1. bixbyite In₂O₃(111) after fluorination to 3.4 bridging F atoms per nm², etch step HF(g) → F (on 1 In) + H (on 1 O) (HF splitting its H-F bond, starting over In and O), 1.78 nm² surface cell: r²SCAN+rVV10 computed thin-slab energy gap before the reaction step, taking surface states into account 1.73 eV, computed gap between the highest occupied and lowest unoccupied levels of the thin slab with adsorbed products, including surface states 1.73 eV
2. HfCp2Me2 adsorbed on Ru(0001), with a full layer of H in fcc hollows, coverage 0.99 per nm², intact: vdW-DF2 (remark: not checked against measurements) E_slab+ads − E_slab − E_ads,free -0.59 eV
3. O⁺ fragment ion production via e⁻ + TaO₂ → TaO + O⁺ + 2e⁻ in the gas phase: ωB97M-V//ωB97X-D3(BJ) (remark: not checked against measurements) thermodynamic threshold energy at 0 K 20.29 eV
4. amorphous In-Zn-O with In:Zn = 5:1, Zn atom (neighbours O at 1.96, 2.02 and 2.08 Å; H at 1.68 Å; nearest metal Zn at 2.79 Å; 1.68 Å from the defect) at an O vacancy holding one H (charge +1; as H on metal; the missing O was bonded to 4 In and 1 Zn; nearest metals Zn at 1.9 Å, In at 2.4 Å, In at 2.6 Å, In at 2.8 Å and In at 2.8 Å): LAK on r²SCAN geometries (remark: such values missed their lab check; a learned potential made the glass) ⁶⁷Zn quadrupole coupling C_Q (eQV_zz/h) 21.0 MHz, EFG asymmetry parameter η 0.51
5. atomic N adsorbed on hydroxylated α-Al2O3(0001), with 15.3 bridging OH per nm², surface concentration 0.73E14 cm-2: HSE06-D3//r²SCAN+rVV10 (remark: not checked against measurements; at best metastable, as a reacted form is lower in r2SCAN+rVV10) E_slab+ads − E_slab − E_ads,free -0.09 eV, binding energy relative to ½ N₂ (negative = more stable than ½ N₂) 4.82 eV
6. gas-phase ligand exchange SiH2Cl2 + Al(N(CH3)2)3 → SiHCl2N(CH3)2 + AlH(N(CH3)2)2: PBE0-D3(BJ)//ωB97X-D3(BJ) (remark: not checked against measurements; a lower saddle may exist) enthalpy change at 298 K from the separated reactants to the singlet activated complex of step 1 of 2 -17.0 kJ/mol
7. isolated slab with 5 metal-atom layers built from bulk P21/c ZrO₂ in the (111) orientation, HCl uptake: 1 per 49 Å² per face: r²SCAN on r²SCAN+rVV10 geometries (remark: not checked against measurements; sensitive to the arrangement of H) absolute electrostatic potential energy difference between the vacuum regions on either side of the slab 0.00 eV
8. gaseous SiF3(acac), name: (acetylacetonato)trifluorosilane: ωB97M-V without VV10//ωB97X-D3(BJ) dipole moment 7.75 D
9. a-In–Ga–Zn–O with cation ratio In:Ga:Zn = 5:1:6, In atom (neighbours O at 2.15, 2.15, 2.17, 2.20, 2.20 and 2.31 Å; nearest metal In at 3.13 Å; 5.35 Å from the defect) at an O vacancy (charge +1; the missing O was bonded to 1 In and 2 Zn; nearest metals Zn at 1.9 Å, Zn at 1.9 Å, In at 2.3 Å, Zn at 2.8 Å and Zn at 3.1 Å): LAK on r²SCAN geometries (remark: not checked against measurements; a learned potential made the glass; it may ionize in a larger cell; the isotropic part lacks core polarization; this form is never the stable one in HSE06) isotropic hyperfine parameter a for In-115 91.0 MHz, smallest-magnitude principal value of the ¹¹⁵In hyperfine tensor 89.0 MHz, ¹¹⁵In HFCC (intermediate-magnitude principal component) 89.0 MHz, largest-magnitude principal value of the ¹¹⁵In hyperfine tensor 96.0 MHz
10. isolated neutral C–V atom pair, lowest-energy state found, classical scattering from the repulsive branch, as a function of c.m. collision energy: scalar-relativistic r²SCAN (remark: not checked against measurements) momentum transfer cross-section σ_mt at a collision energy of 100 eV 1.85 Å², momentum transfer cross-section σ_mt at a collision energy of 300 eV 1.08 Å², momentum transfer cross-section σ_mt at a collision energy of 1000 eV 0.479 Å², momentum transfer cross-section σ_mt at a collision energy of 3000 eV 0.191 Å²
11. gas-phase reaction TiCl3(OCH2CF3) → TiCl3 + OCH2CF3: CCSD(T)//PBE0-D3(BJ) (remark: not checked against measurements) BDE at 298 K 403.1 kJ/mol
12. Sr-doped tetragonal (P42/nmc) Hf₀.₅Zr₀.₅O₂ with Sr on 6.25% of cation sites and compensating vacancies on 3.12% of O sites, epitaxially strained to the (001) plane of the polar phase at -2% biaxial strain, in its own lowest-energy orientation, single Hf₁₅Zr₁₅Sr₂O₆₂ SQS: r2SCAN (remark: not checked against measurements; the tetragonal cell is distorted, and is tetragonal only on average) shortest edge length of the pseudo-cubic unit cell 4.957 Å, second-longest pseudocubic lattice parameter 5.184 Å, largest pseudocubic lattice parameter 5.233 Å